Relaxed structures from a DFT study of Ge at the Σ5 (001) twist grain boundary in fcc Rh

They can include metastable forms and reference structures, such as a clean host or a free molecule. Learned potentials proposed many of the starting structures, and made any amorphous part.

A periodic cell (GeRh149), relaxed in r2SCAN with the first 20 atoms held:
150
Lattice="6.0093 6.0093 0 -6.0093 6.0093 0 -1.7949 2.9904 29.013" pbc="T T T"
Rh 1.199 3.612 0.053
Rh 1.199 9.621 0.053
Rh -1.803 6.61 1.849
Rh 4.206 6.611 1.849
Rh 0.623 1.818 2.097
Rh -0.586 4.186 2.097
Rh -4.228 5.393 2.096
Rh 1.781 5.392 2.096
Rh 0.623 7.827 2.097
Rh -3.02 9.035 2.098
Rh 2.989 9.035 2.098
Rh -0.586 10.195 2.097
Rh -1.814 4.178 28.816
Rh -4.18 5.386 28.814
Rh -3.021 7.82 28.818
Rh 2.988 7.82 28.818
Rh -5.389 9.029 28.817
Rh 0.62 9.029 28.817
Rh -1.814 10.187 28.816
Rh -4.18 11.394 28.814
Rh -1.204 2.396 3.914
Rh -2.396 4.826 3.916
Rh 3.61 4.827 3.917
Rh -0.01 6.018 3.914
Rh -3.59 7.211 3.917
Rh 2.417 7.211 3.917
Rh -1.202 8.407 3.917
Rh -0.009 12.026 3.915
Rh 1.205 3.61 3.956
Rh 1.206 9.621 3.954
Rh 0.606 1.805 5.829
Rh -0.603 4.217 5.83
Rh -4.195 5.427 5.833
Rh 1.81 5.426 5.835
Rh -1.796 6.62 5.831
Rh 4.211 6.619 5.829
Rh 0.606 7.816 5.83
Rh -2.991 9.022 5.83
Rh 3.018 9.022 5.827
Rh -0.602 10.229 5.829
Rh -1.188 2.414 7.731
Rh 1.202 3.621 7.736
Rh -2.397 4.816 7.732
Rh 0.006 6.025 7.729
Rh -3.592 7.232 7.733
Rh 2.414 7.234 7.731
Rh -1.186 8.43 7.73
Rh 1.207 9.636 7.736
Rh -2.402 10.829 7.732
Rh 0.009 12.033 7.727
Rh -0.598 4.238 9.63
Rh -4.204 5.422 9.63
Rh 1.816 5.431 9.631
Rh -1.799 6.625 9.628
Rh 4.224 6.636 9.619
Rh -5.387 7.831 9.635
Rh 0.628 7.824 9.627
Rh -3.003 9.038 9.631
Rh 3.006 9.035 9.632
Rh -0.592 10.247 9.636
Rh -1.18 2.418 11.506
Rh 1.224 3.645 11.541
Rh -2.401 4.842 11.541
Rh 0.026 6.033 11.54
Rh -3.595 7.222 11.548
Rh 2.412 7.218 11.541
Rh -1.185 8.435 11.493
Rh 1.214 9.658 11.547
Rh -2.408 10.847 11.549
Rh 0.027 12.048 11.562
Rh -0.61 4.214 13.349
Ge -2.924 8.998 13.321
Rh 3.039 9.02 13.35
Rh -1.756 6.635 13.379
Rh 4.238 6.655 13.369
Rh -5.395 7.9 13.41
Rh 0.603 7.867 13.371
Rh -0.609 10.22 13.374
Rh -4.187 5.437 13.604
Rh 1.818 5.439 13.592
Rh -1.208 2.379 15.423
Rh -1.209 8.387 15.393
Rh -3.664 9.563 15.539
Rh 2.364 9.595 15.649
Rh -2.417 11.959 15.644
Rh -0.007 4.806 15.656
Rh -2.437 5.95 15.658
Rh -4.807 7.126 15.678
Rh 1.217 7.153 15.654
Rh 0.011 10.798 15.681
Rh -1.81 4.158 17.472
Rh -4.216 5.368 17.523
Rh 1.794 5.363 17.491
Rh -0.614 6.593 17.468
Rh -3.006 7.787 17.46
Rh 3.007 7.778 17.468
Rh -5.432 8.978 17.466
Rh 0.578 8.972 17.477
Rh -1.825 10.156 17.451
Rh -0.622 12.592 17.483
Rh -1.209 2.373 19.383
Rh -0.015 4.776 19.379
Rh -2.404 5.981 19.385
Rh -4.817 7.191 19.385
Rh 1.192 7.183 19.383
Rh -1.215 8.38 19.381
Rh -3.612 9.577 19.378
Rh 2.398 9.569 19.385
Rh -0.022 10.781 19.384
Rh -2.409 11.986 19.381
Rh -1.814 4.181 21.28
Rh -4.216 5.381 21.281
Rh 1.796 5.38 21.286
Rh -0.601 6.582 21.286
Rh -3.011 7.78 21.281
Rh 3.001 7.777 21.281
Rh -5.415 8.994 21.282
Rh 0.594 8.988 21.28
Rh -1.814 10.189 21.281
Rh -0.601 12.593 21.285
Rh 0.001 4.786 23.186
Rh -2.408 5.982 23.184
Rh -4.813 7.195 23.185
Rh 1.198 7.194 23.186
Rh -7.222 8.392 23.18
Rh -1.212 8.39 23.18
Rh -3.61 9.592 23.183
Rh 2.4 9.591 23.181
Rh 0.002 10.793 23.184
Rh -2.406 11.991 23.185
Rh -1.796 4.191 25.083
Rh -4.21 5.399 25.083
Rh -0.604 6.593 25.082
Rh -3.005 7.788 25.082
Rh 3.006 7.788 25.082
Rh -5.418 8.994 25.084
Rh 0.592 8.993 25.084
Rh -1.795 10.199 25.083
Rh -4.21 11.408 25.084
Rh -0.603 12.602 25.082
Rh -0.002 4.809 26.998
Rh -2.39 6.001 26.996
Rh -4.819 7.195 26.998
Rh 1.19 7.195 26.997
Rh -7.206 8.388 26.999
Rh -1.197 8.387 26.999
Rh -3.604 9.603 26.959
Rh 2.405 9.603 26.959
Rh -0.001 10.818 26.998
Rh -2.39 12.01 26.997

A periodic cell (GeRh149), relaxed in r2SCAN with the first 20 atoms held:
150
Lattice="6.0093 6.0093 0 -6.0093 6.0093 0 -1.7949 2.9904 29.013" pbc="T T T"
Rh 1.199 3.612 0.053
Rh 1.199 9.621 0.053
Rh -1.803 6.61 1.849
Rh 4.206 6.611 1.849
Rh 0.623 1.818 2.097
Rh -0.586 4.186 2.097
Rh -4.228 5.393 2.096
Rh 1.781 5.392 2.096
Rh 0.623 7.827 2.097
Rh -3.02 9.035 2.098
Rh 2.989 9.035 2.098
Rh -0.586 10.195 2.097
Rh -1.814 4.178 28.816
Rh -4.18 5.386 28.814
Rh -3.021 7.82 28.818
Rh 2.988 7.82 28.818
Rh -5.389 9.029 28.817
Rh 0.62 9.029 28.817
Rh -1.814 10.187 28.816
Rh -4.18 11.394 28.814
Rh -1.205 2.391 3.912
Rh -2.398 4.822 3.917
Rh 3.608 4.822 3.916
Rh -0.012 6.012 3.916
Rh -3.595 7.206 3.917
Rh 2.413 7.209 3.917
Rh -1.206 8.4 3.912
Rh -0.015 12.021 3.918
Rh 1.204 3.604 3.955
Rh 1.203 9.615 3.955
Rh 0.598 1.792 5.83
Rh -0.604 4.208 5.83
Rh -4.204 5.416 5.829
Rh 1.805 5.417 5.83
Rh -1.802 6.61 5.832
Rh 4.203 6.612 5.831
Rh 0.6 7.805 5.831
Rh -2.997 9.012 5.83
Rh 3.014 9.017 5.829
Rh -0.609 10.218 5.83
Rh -1.195 2.404 7.726
Rh 1.19 3.612 7.727
Rh -2.416 4.796 7.723
Rh -0.002 6.011 7.731
Rh -3.598 7.219 7.731
Rh 2.416 7.213 7.725
Rh -1.196 8.414 7.725
Rh 1.195 9.615 7.734
Rh -2.409 10.811 7.731
Rh 0.005 12.025 7.724
Rh -0.594 4.215 9.626
Rh -4.207 5.41 9.629
Rh 1.802 5.411 9.629
Rh -1.805 6.604 9.632
Rh 4.198 6.605 9.621
Rh -5.401 7.806 9.627
Rh 0.606 7.814 9.637
Rh -3.011 9.015 9.638
Rh 2.998 9.023 9.627
Rh -0.602 10.223 9.638
Ge -1.202 8.414 11.44
Rh -1.203 2.404 11.502
Rh 1.205 3.609 11.545
Rh -2.403 4.813 11.543
Rh 0.014 6.009 11.548
Rh -3.609 7.196 11.547
Rh 2.4 7.209 11.543
Rh 1.206 9.631 11.55
Rh -2.415 10.824 11.547
Rh 0.001 12.018 11.543
Rh -2.973 8.993 13.349
Rh -0.615 4.19 13.366
Rh -1.783 6.639 13.353
Rh 4.219 6.631 13.367
Rh -5.426 7.83 13.367
Rh 0.573 7.837 13.354
Rh 3.025 9.001 13.364
Rh -0.621 10.193 13.354
Rh -4.205 5.409 13.607
Rh 1.804 5.407 13.607
Rh -1.198 2.396 15.417
Rh -1.198 8.403 15.415
Rh -2.416 5.975 15.649
Rh 1.232 7.184 15.645
Rh -3.627 9.623 15.646
Rh 0.02 4.819 15.658
Rh -4.781 7.185 15.652
Rh 2.385 9.622 15.655
Rh 0.023 10.83 15.652
Rh -2.412 11.988 15.656
Rh -1.796 4.183 17.473
Rh -4.201 5.399 17.507
Rh 1.808 5.399 17.506
Rh -0.599 6.615 17.468
Rh -2.986 7.807 17.469
Rh 3.022 7.806 17.473
Rh -5.416 9.001 17.473
Rh 0.593 9 17.471
Rh -1.796 10.192 17.468
Rh -0.598 12.624 17.472
Rh -1.196 2.394 19.389
Rh -0.003 4.798 19.384
Rh -2.391 6.003 19.384
Rh -4.804 7.209 19.386
Rh 1.205 7.209 19.385
Rh -1.196 8.403 19.385
Rh -3.599 9.598 19.383
Rh 2.41 9.598 19.385
Rh -0.004 10.807 19.383
Rh -2.392 12.011 19.384
Rh -1.804 4.198 21.283
Rh -4.201 5.401 21.285
Rh 1.808 5.4 21.286
Rh -0.59 6.602 21.287
Rh -2.999 7.797 21.282
Rh 3.01 7.797 21.282
Rh -5.405 9.011 21.283
Rh 0.604 9.011 21.282
Rh -1.804 10.207 21.283
Rh -0.59 12.611 21.287
Rh 0.01 4.799 23.186
Rh -2.398 5.996 23.186
Rh -4.804 7.209 23.185
Rh 1.206 7.209 23.186
Rh -7.213 8.404 23.181
Rh -1.203 8.405 23.182
Rh -3.601 9.606 23.183
Rh 2.408 9.606 23.183
Rh 0.01 10.808 23.186
Rh -2.398 12.005 23.186
Rh -1.79 4.2 25.084
Rh -4.204 5.409 25.084
Rh -0.598 6.602 25.082
Rh -2.998 7.797 25.083
Rh 3.011 7.797 25.082
Rh -5.412 9.003 25.084
Rh 0.598 9.003 25.085
Rh -1.79 10.209 25.084
Rh -4.204 11.418 25.084
Rh -0.598 12.612 25.082
Rh 0.001 4.813 26.999
Rh -2.387 6.006 26.997
Rh -4.816 7.2 26.998
Rh 1.193 7.199 26.997
Rh -7.204 8.392 26.999
Rh -1.194 8.392 26.999
Rh -3.602 9.607 26.959
Rh 2.408 9.607 26.96
Rh 0.001 10.823 26.998
Rh -2.387 12.015 26.997

A periodic cell (GeRh149), relaxed in r2SCAN with the first 20 atoms held:
150
Lattice="6.0093 6.0093 0 -6.0093 6.0093 0 -1.7949 2.9904 29.013" pbc="T T T"
Rh 1.199 3.612 0.053
Rh 1.199 9.621 0.053
Rh -1.803 6.61 1.849
Rh 4.206 6.611 1.849
Rh 0.623 1.818 2.097
Rh -0.586 4.186 2.097
Rh -4.228 5.393 2.096
Rh 1.781 5.392 2.096
Rh 0.623 7.827 2.097
Rh -3.02 9.035 2.098
Rh 2.989 9.035 2.098
Rh -0.586 10.195 2.097
Rh -1.814 4.178 28.816
Rh -4.18 5.386 28.814
Rh -3.021 7.82 28.818
Rh 2.988 7.82 28.818
Rh -5.389 9.029 28.817
Rh 0.62 9.029 28.817
Rh -1.814 10.187 28.816
Rh -4.18 11.394 28.814
Rh -1.206 2.391 3.912
Rh -2.401 4.821 3.916
Rh 3.609 4.821 3.915
Rh -0.013 6.013 3.915
Rh -3.595 7.207 3.915
Rh 2.414 7.205 3.916
Rh -1.206 8.401 3.913
Rh -0.012 12.021 3.916
Rh 1.203 3.607 3.954
Rh 1.203 9.615 3.953
Rh 0.599 1.795 5.826
Rh -0.608 4.208 5.826
Rh -4.204 5.416 5.83
Rh 1.805 5.416 5.829
Rh -1.802 6.609 5.827
Rh 4.207 6.61 5.827
Rh 0.6 7.806 5.827
Rh -2.998 9.011 5.826
Rh 3.013 9.012 5.825
Rh -0.61 10.219 5.827
Rh -1.196 2.404 7.723
Rh 1.196 3.605 7.73
Rh -2.409 4.802 7.726
Rh 0 6.008 7.726
Rh -3.601 7.216 7.727
Rh 2.41 7.219 7.727
Rh -1.196 8.413 7.723
Rh 1.197 9.617 7.73
Rh -2.412 10.814 7.726
Rh -0.002 12.019 7.727
Rh -0.595 4.212 9.633
Rh -4.207 5.41 9.627
Rh 1.802 5.41 9.626
Rh -1.805 6.6 9.619
Rh 4.199 6.608 9.628
Rh -5.404 7.806 9.633
Rh 0.612 7.811 9.624
Rh -3.016 9.017 9.624
Rh 3 9.022 9.633
Rh -0.601 10.228 9.624
Rh -1.203 2.404 11.509
Rh 1.204 3.617 11.54
Rh -2.413 4.813 11.54
Rh 0.012 6.01 11.538
Rh -3.609 7.198 11.537
Rh 2.401 7.201 11.537
Rh -1.204 8.413 11.479
Rh 1.204 9.629 11.54
Rh -2.415 10.822 11.537
Rh 0.01 12.018 11.54
Rh -0.614 4.194 13.36
Rh -1.781 6.641 13.362
Rh 4.217 6.626 13.36
Rh -5.422 7.829 13.363
Rh 0.573 7.837 13.359
Rh -2.977 8.993 13.356
Rh 3.019 9.001 13.36
Rh -0.625 10.189 13.36
Rh -4.207 5.408 13.603
Rh 1.802 5.408 13.602
Rh -1.198 2.395 15.414
Ge -1.199 8.408 15.374
Rh -2.411 5.966 15.65
Rh 1.238 7.193 15.649
Rh -3.634 9.616 15.65
Rh 0.012 4.821 15.659
Rh -4.783 7.193 15.658
Rh 2.387 9.614 15.661
Rh 0.016 10.841 15.652
Rh -2.406 11.987 15.657
Rh -1.799 4.186 17.482
Rh -4.202 5.399 17.511
Rh 1.807 5.399 17.507
Rh -0.595 6.619 17.471
Rh -2.983 7.802 17.471
Rh 3.02 7.802 17.48
Rh -5.414 9.006 17.48
Rh 0.589 9.005 17.474
Rh -1.8 10.189 17.473
Rh -0.596 12.621 17.481
Rh -1.197 2.394 19.396
Rh 0.001 4.794 19.389
Rh -2.389 6.004 19.388
Rh -4.809 7.205 19.39
Rh 1.204 7.21 19.389
Rh -1.196 8.404 19.391
Rh -3.599 9.597 19.387
Rh 2.414 9.602 19.389
Rh -0.006 10.806 19.389
Rh -2.396 12.016 19.389
Rh -1.807 4.197 21.285
Rh -4.202 5.401 21.289
Rh 1.807 5.401 21.289
Rh -0.591 6.601 21.289
Rh -3.001 7.797 21.284
Rh 3.011 7.795 21.285
Rh -5.407 9.013 21.285
Rh 0.605 9.011 21.284
Rh -1.804 10.209 21.284
Rh -0.588 12.613 21.29
Rh 0.008 4.8 23.188
Rh -2.4 5.996 23.188
Rh -4.803 7.211 23.189
Rh 1.205 7.208 23.187
Rh -7.213 8.404 23.185
Rh -1.203 8.405 23.183
Rh -3.601 9.607 23.184
Rh 2.407 9.605 23.186
Rh 0.011 10.808 23.188
Rh -2.397 12.004 23.189
Rh -1.79 4.2 25.086
Rh -4.204 5.409 25.088
Rh -0.599 6.602 25.083
Rh -2.999 7.799 25.083
Rh 3.011 7.797 25.085
Rh -5.413 9.004 25.087
Rh 0.598 9.002 25.085
Rh -1.789 10.21 25.085
Rh -4.205 11.418 25.088
Rh -0.597 12.613 25.084
Rh 0.001 4.814 26.999
Rh -2.387 6.007 26.998
Rh -4.816 7.2 26.998
Rh 1.192 7.2 26.999
Rh -7.203 8.392 27.001
Rh -1.194 8.393 27
Rh -3.601 9.607 26.961
Rh 2.408 9.607 26.961
Rh 0.001 10.822 26.999
Rh -2.387 12.015 26.998

A periodic cell (GeRh149), relaxed in r2SCAN with the first 20 atoms held:
150
Lattice="6.0093 6.0093 0 -6.0093 6.0093 0 -1.7949 2.9904 29.013" pbc="T T T"
Rh 1.199 3.612 0.053
Rh 1.199 9.621 0.053
Rh -1.803 6.61 1.849
Rh 4.206 6.611 1.849
Rh 0.623 1.818 2.097
Rh -0.586 4.186 2.097
Rh -4.228 5.393 2.096
Rh 1.781 5.392 2.096
Rh 0.623 7.827 2.097
Rh -3.02 9.035 2.098
Rh 2.989 9.035 2.098
Rh -0.586 10.195 2.097
Rh -1.814 4.178 28.816
Rh -4.18 5.386 28.814
Rh -3.021 7.82 28.818
Rh 2.988 7.82 28.818
Rh -5.389 9.029 28.817
Rh 0.62 9.029 28.817
Rh -1.814 10.187 28.816
Rh -4.18 11.394 28.814
Rh -1.2 2.388 3.915
Rh -2.396 4.817 3.919
Rh 3.615 4.82 3.917
Rh -0.009 6.01 3.918
Rh -3.589 7.204 3.914
Rh 2.42 7.204 3.914
Rh -1.201 8.398 3.914
Rh -0.006 12.018 3.917
Rh 1.208 3.605 3.956
Rh 1.208 9.611 3.955
Rh 0.61 1.789 5.829
Rh -0.599 4.203 5.83
Rh -4.193 5.409 5.833
Rh 1.815 5.412 5.835
Rh -1.793 6.604 5.829
Rh 4.219 6.605 5.831
Rh 0.607 7.8 5.831
Rh -2.988 9.008 5.827
Rh 3.022 9.006 5.83
Rh -0.598 10.213 5.828
Rh -1.179 2.396 7.73
Rh 1.212 3.599 7.735
Rh -2.397 4.796 7.732
Rh 0.014 6.003 7.732
Rh -3.585 7.209 7.728
Rh 2.424 7.212 7.729
Rh -1.186 8.407 7.731
Rh 1.209 9.604 7.736
Rh -2.395 10.809 7.73
Rh 0.02 12.009 7.733
Rh -0.579 4.207 9.631
Rh -4.195 5.408 9.631
Rh 1.821 5.397 9.63
Rh -1.786 6.591 9.629
Rh 4.217 6.586 9.622
Rh -5.379 7.803 9.635
Rh 0.631 7.809 9.63
Rh -2.98 8.999 9.624
Rh 3.018 9.012 9.634
Rh -0.582 10.217 9.631
Rh -1.181 2.386 11.492
Rh -2.388 4.8 11.55
Rh 0.038 5.993 11.54
Rh 2.424 7.185 11.539
Rh -1.19 8.393 11.506
Rh 1.235 9.617 11.544
Rh -2.396 10.813 11.54
Rh 0.041 12.01 11.544
Rh 1.228 3.615 11.551
Rh -3.58 7.184 11.563
Ge -0.618 4.129 13.325
Rh -1.722 6.602 13.407
Rh 4.256 6.61 13.368
Rh -5.406 7.823 13.373
Rh 0.606 7.827 13.352
Rh -2.962 8.985 13.365
Rh 3.029 8.968 13.376
Rh -0.597 10.186 13.351
Rh -4.177 5.387 13.605
Rh 1.834 5.395 13.594
Rh -1.217 2.406 15.394
Rh -1.215 8.412 15.422
Rh -0.041 4.855 15.547
Rh -3.653 9.622 15.642
Rh -2.474 6.003 15.68
Rh -4.815 7.192 15.676
Rh 1.214 7.209 15.651
Rh 2.355 9.641 15.656
Rh -0.009 10.848 15.652
Rh -2.447 11.997 15.658
Rh -1.818 4.2 17.461
Rh -4.235 5.41 17.523
Rh 1.771 5.409 17.491
Rh -0.624 6.628 17.463
Rh -3.02 7.826 17.483
Rh 2.998 7.819 17.468
Rh -5.454 9.028 17.453
Rh 0.567 9.012 17.473
Rh -1.826 10.206 17.468
Rh -0.63 12.637 17.475
Rh -1.221 2.412 19.381
Rh -0.026 4.808 19.378
Rh -2.411 6.013 19.384
Rh -4.831 7.224 19.386
Rh 1.182 7.218 19.38
Rh -1.219 8.414 19.383
Rh -3.625 9.613 19.382
Rh 2.385 9.609 19.386
Rh -0.034 10.816 19.386
Rh -2.419 12.024 19.382
Rh -1.822 4.208 21.281
Rh -4.223 5.413 21.281
Rh 1.787 5.41 21.286
Rh -0.609 6.611 21.286
Rh -3.019 7.807 21.281
Rh 2.989 7.806 21.281
Rh -5.425 9.02 21.282
Rh 0.586 9.019 21.28
Rh -1.825 10.214 21.281
Rh -0.614 12.62 21.284
Rh -0.005 4.806 23.185
Rh -2.413 6.003 23.185
Rh -4.82 7.216 23.185
Rh 1.191 7.217 23.186
Rh -7.228 8.411 23.18
Rh -1.217 8.412 23.181
Rh -3.616 9.612 23.182
Rh 2.394 9.614 23.181
Rh -0.005 10.815 23.184
Rh -2.414 12.011 23.186
Rh -1.8 4.205 25.083
Rh -4.214 5.413 25.083
Rh -0.608 6.608 25.082
Rh -3.009 7.802 25.083
Rh 3.001 7.802 25.083
Rh -5.423 9.008 25.084
Rh 0.588 9.009 25.083
Rh -1.8 10.213 25.083
Rh -4.215 11.422 25.084
Rh -0.608 12.616 25.081
Rh -0.004 4.816 26.998
Rh -2.392 6.008 26.996
Rh -4.822 7.202 26.998
Rh 1.188 7.202 26.998
Rh -7.208 8.395 26.999
Rh -1.199 8.395 26.999
Rh -3.606 9.609 26.959
Rh 2.404 9.609 26.959
Rh -0.004 10.825 26.998
Rh -2.392 12.018 26.996

A periodic cell (GeRh149), relaxed in r2SCAN with the first 20 atoms held:
150
Lattice="6.0093 6.0093 0 -6.0093 6.0093 0 -1.7949 2.9904 29.013" pbc="T T T"
Rh 1.199 3.612 0.053
Rh 1.199 9.621 0.053
Rh -1.803 6.61 1.849
Rh 4.206 6.611 1.849
Rh 0.623 1.818 2.097
Rh -0.586 4.186 2.097
Rh -4.228 5.393 2.096
Rh 1.781 5.392 2.096
Rh 0.623 7.827 2.097
Rh -3.02 9.035 2.098
Rh 2.989 9.035 2.098
Rh -0.586 10.195 2.097
Rh -1.814 4.178 28.816
Rh -4.18 5.386 28.814
Rh -3.021 7.82 28.818
Rh 2.988 7.82 28.818
Rh -5.389 9.029 28.817
Rh 0.62 9.029 28.817
Rh -1.814 10.187 28.816
Rh -4.18 11.394 28.814
Rh -1.209 2.385 3.916
Rh -2.404 4.816 3.914
Rh 3.607 4.816 3.914
Rh -0.017 6.008 3.917
Rh -3.598 7.203 3.919
Rh 2.41 7.201 3.917
Rh -1.209 8.395 3.914
Rh -0.013 12.016 3.918
Rh 1.199 3.602 3.955
Rh 1.201 9.611 3.955
Rh 0.593 1.785 5.83
Rh -0.615 4.199 5.83
Rh -4.208 5.406 5.835
Rh 1.797 5.405 5.834
Rh -1.808 6.601 5.831
Rh 4.2 6.599 5.83
Rh 0.594 7.795 5.828
Rh -3.003 9.002 5.828
Rh 3.006 9 5.829
Rh -0.613 10.209 5.828
Rh -1.205 2.387 7.73
Rh 1.188 3.592 7.736
Rh -2.417 4.788 7.729
Rh -0.013 5.997 7.733
Rh -3.607 7.203 7.733
Rh 2.399 7.197 7.734
Rh -1.203 8.403 7.731
Rh 1.192 9.6 7.733
Rh -2.42 10.797 7.727
Rh -0.009 12.002 7.733
Rh -0.607 4.193 9.633
Rh -4.222 5.39 9.631
Rh 1.799 5.397 9.63
Rh -1.808 6.58 9.625
Rh 4.195 6.581 9.631
Rh -5.411 7.79 9.631
Rh 0.599 7.793 9.631
Rh -3.027 8.997 9.635
Rh 2.977 9.004 9.628
Rh -0.62 10.191 9.623
Rh -1.222 2.383 11.493
Rh -2.428 4.788 11.54
Rh -0.002 5.979 11.542
Rh -3.628 7.173 11.539
Rh 2.391 7.168 11.543
Rh -1.226 8.399 11.506
Rh 1.194 9.609 11.543
Rh 1.19 3.594 11.552
Rh -2.43 10.792 11.562
Rh 0.005 11.992 11.551
Ge -5.49 7.829 13.325
Rh -0.65 4.185 13.38
Rh -1.795 6.606 13.35
Rh 4.21 6.609 13.373
Rh 0.567 7.809 13.352
Rh -3.016 8.93 13.407
Rh 3.002 8.961 13.368
Rh -0.634 10.173 13.369
Rh -4.221 5.374 13.591
Rh 1.782 5.378 13.605
Rh -1.186 2.414 15.391
Rh -1.188 8.422 15.422
Rh -4.74 7.248 15.536
Rh 1.25 7.213 15.646
Rh 0.023 10.86 15.646
Rh 0.043 4.848 15.661
Rh -2.388 5.992 15.654
Rh -3.598 9.682 15.682
Rh 2.396 9.656 15.656
Rh -2.405 12.02 15.68
Rh -1.782 4.206 17.468
Rh -4.188 5.437 17.49
Rh 1.821 5.432 17.523
Rh -0.585 6.641 17.472
Rh -2.971 7.831 17.465
Rh 3.037 7.837 17.476
Rh -5.398 9.022 17.462
Rh 0.607 9.031 17.468
Rh -1.774 10.226 17.484
Rh -0.569 12.662 17.45
Rh -1.178 2.419 19.381
Rh 0.008 4.821 19.385
Rh -2.381 6.026 19.379
Rh -4.793 7.231 19.38
Rh 1.216 7.239 19.387
Rh -1.184 8.426 19.384
Rh -3.587 9.617 19.384
Rh 2.422 9.626 19.381
Rh 0.013 10.834 19.381
Rh -2.375 12.039 19.384
Rh -1.794 4.219 21.281
Rh -4.191 5.421 21.286
Rh 1.822 5.421 21.281
Rh -0.58 6.62 21.285
Rh -2.989 7.815 21.282
Rh 3.019 7.821 21.28
Rh -5.394 9.029 21.281
Rh 0.613 9.032 21.28
Rh -1.793 10.227 21.281
Rh -0.58 12.631 21.286
Rh 0.019 4.814 23.184
Rh -2.39 6.01 23.187
Rh -4.795 7.224 23.186
Rh 1.213 7.224 23.184
Rh -7.205 8.42 23.18
Rh -1.195 8.418 23.181
Rh -3.592 9.621 23.182
Rh 2.415 9.622 23.184
Rh 0.017 10.823 23.185
Rh -2.391 12.021 23.184
Rh -1.784 4.21 25.085
Rh -4.199 5.419 25.084
Rh -0.592 6.612 25.081
Rh -2.992 7.808 25.082
Rh 3.016 7.808 25.081
Rh -5.406 9.014 25.083
Rh 0.602 9.014 25.084
Rh -1.784 10.22 25.084
Rh -4.198 11.428 25.084
Rh -0.592 12.623 25.081
Rh 0.003 4.819 26.998
Rh -2.384 6.011 26.997
Rh -4.813 7.205 26.997
Rh 1.196 7.204 26.997
Rh -7.201 8.397 26.999
Rh -1.192 8.398 26.998
Rh -3.598 9.612 26.959
Rh 2.41 9.612 26.96
Rh 0.003 10.828 26.998
Rh -2.384 12.021 26.997
